[r²SCAN on HSE06 geometries] ordered Hf0.5Zr0.5O2 (Pc, No. 7), Sc_{Hf}–Y_{Zr}, polar orthorhombic phase, Hf and Zr in alternate (001) planes, charge -1, spin 1/2, about C1 symmetry, nucleus: Sc with 7 O at 2.11 to 2.33 Å, part of the defect, 2.12 Å from the atom with the most spin (remark: transition-metal guests' couplings missed their lab check; this charge is never the stable one): isotropic ⁴⁵Sc hyperfine coupling constant A_iso = -17.0 MHz, b(⁴⁵Sc) (where A∥ = a + 2b) = 0.10 MHz
[DD-RSH-CAM] zinc-blende GeSi (F-43m), Re on Si's site (remark: unreliable, as a larger cell changes the relaxation energy greatly): Franck-Condon shift dFC for capture of an electron by a center of charge 0 = 0.11 eV
[PBEsol] F diffusion along the Σ5(210)[001] symmetric tilt GB in bcc Mo (remark: the same calculation in r2SCAN missed its lab check): [001] diffusion activation energy, migration plus any defect formation = 0.53 eV, [1-20] diffusion activation energy, migration plus any defect formation = 1.79 eV, activation energy difference relative to bulk diffusion, along the easiest direction = -0.12 eV, Qgb,min − Q_bulk + E_seg = -2.64 eV
[r²SCAN+rVV10] RuCp2 adsorbed on Ge(111), with one H on each top Ge atom, coverage 0.80 per nm², intact: shortest adsorbate-surface Ru(ads)···H(surf) contact (non-bonded) = 3.02 angstrom
[r2SCAN] amorphous Ga-Zn-O with Ga:Zn = 1:2, H atom (neighbours Ga at 1.65 Å (which has 3 O), Zn at 1.94 Å (3 O); nearest O at 2.70 and 2.75 Å) at an O vacancy holding one H (charge 0; as H on metal; the missing O was bonded to 1 Ga and 3 Zn; nearest metals Zn at 1.7 Å, Zn at 2.0 Å, Zn at 2.1 Å, Ga at 2.2 Å and Zn at 3.3 Å) (remark: not checked against measurements; a learned potential made the glass; this form is never the stable one in HSE06): isotropic ¹H HFCC = 88 MHz, weakest principal hyperfine coupling to the hydrogen-1 nucleus = 79.0 MHz, principal hyperfine parameter Aii of ¹H (second largest in magnitude) = 79.0 MHz, ¹H hyperfine interaction along the principal axis of strongest coupling = 107 MHz
[r²SCAN+rVV10] α-cristobalite SiO2(101), reconstructed and bearing NH2, with 0.6 NH2 nm⁻² replaced by F, 1.63 nm² cell (remark: the surface is metastable, as it has a lower form): ⟨q_Bader⟩ before modification, surface Si sites taking up 1 added F = 3.33 e, mean net atomic charge (Bader) after modification, surface Si with 1 added F neighbours = 3.37 e, average initial length of the Si–O back bonds left unbroken by the modification, for surface Si atoms that bond to 1 added F = 1.623 angstrom, post-modification average Si–O back-bond distance (unbroken bonds) at surface Si sites with 1 added F = 1.607 angstrom
[rev-vdW-DF2] reaction Rh(acac)(cod)* → Rh(CH3C(O)CHC(CH2)O)(cod)* + H* on Rh(111) precovered with 4.5 C2H5 per nm², 1.57 nm² cell, acac: acetylacetonate, cod: 1,5-cyclooctadiene (remark: this method missed its lab check on clean surfaces' barriers; it binds differently on the clean surface): change in transition-state energy from the clean surface, with both energies relative to the gas = 2.43 eV
[r²SCAN+rVV10] 3% biaxially expanded Au(111): workfunction = 5.10 eV
[PBE0-D3(BJ)/SMD//B3LYP-D4] H3O⁺-mediated Zr–O bond hydrolysis in Zr(OH)3–OZr(OH)3 (ZrO2 cluster model) in aqueous solution, 6 further explicit waters, etchant at 1 mol/L, hydrolysis (remark: this method missed its lab check; includes the metal's uptake of water; the metal may hold too few waters; forms with a further bridge, which can be much lower, were left out): free energy of the pre-reaction complex with respect to the isolated reactants at 25 °C = -105.9 kJ/mol, Gibbs energy of the transition state relative to the separated reactants (Zr-O forms and Zr-O breaks, 25 °C) = -39.7 kJ/mol, ΔG(separated reactants → product complex) at 25 °C = -74.3 kJ/mol
[HSE06 on r²SCAN geometries] F-43m AlP with [Zn_Al] = 1.5×10²¹ cm⁻³ (6.25% of Al sites), periodic array of neutral dopants, at the undoped r2SCAN lattice, no spin-orbit coupling (remark: not checked against measurements): doped-to-undoped band velocity ratio at the Fermi surface, corrected for supercell band folding = 1.02, Bloch spectral weight of the unfolded band at the Fermi level EF = 74 %, Zn-projected weight of the band at EF = 5.7 %, host band weight on the substitution site before doping (at the Fermi surface) = 1.1 %
[r²SCAN on r²SCAN+rVV10 geometries] non-crystalline Zr2Al2O7, one Kr atom, at one cell's bottleneck, centred 1.01 Å from the nearest atom of the undisturbed glass, closest contact Kr to O 2.64 Å (remark: not checked against measurements; a learned potential made the glass; bonds of the glass change; the gas only turns or shifts at the saddle; the barrier is only a lower bound for its path; a lower path may be missing): gas permeation barrier, taken as the maximum insertion energy along the easiest path through the glass with respect to the free gas = 6.93 eV, activation energy for diffusion, from the most stable site to the top of the easiest path through the glass = 4.72 eV
[r²SCAN on HSE06 geometries] rutile SnO2, Ir_{Sn} center, charge +2, spin 1/2, about D2h symmetry, nucleus: O with 1 Ir at 1.87 Å and 2 Sn at 2.24 Å, 1.87 Å from the atom with the most spin, mean of 2 alike (remark: in a test radical the isotropic part was over 25% off the all-electron value): ¹⁷O A_iso = 1.65 MHz, ¹⁷O anisotropic hfi parameter (A∥ − a)/2 = 12.1 MHz